First-principles data

Within r²SCAN + Landauer transport, the Σ37 (743)[-111] symmetric tilt grain boundary in bcc Ta (remark: this method missed its lab check; may include another fault beside the boundary; may depend on the cell's size; the boundary changed form in its last relaxation) is found to have a specific resistance of 0.574 fΩ m², a mean electron reflection probability of 49.7 % and a Landauer conductance per area of 0.8670 ×10¹⁵ S/m². An O atom (in C4H8O; bonded to C, and to Si of the surface) of reacted butanal (turned into C5H11O (with CH3 from the slab, on Si)) on amorphous SiO2 with 4.1 Si-CH3 per nm² (coverage 0.69 per nm²) was studied in r²SCAN+rVV10 (remark: one small patch, and a learned potential made the glass; other products may be lower), where its bond length O-C equals 1.45 Å, its bond length O-Si (to the surface) equals 1.62 Å and its height above the adsorbate-free surface's top heavy atom equals -0.8 Å.